{"formula": "TaNi₅", "sg": "No. 65", "xc": "DFT-r2SCAN", "bulk elastic modulus [GPa]": 234}
{"formula": "Ra₂ZnWO₆", "sg": "No. 225", "xc": "PET-MAD-S 1.6 (machine-learned potential)", "bulk elastic modulus [GPa]": 93}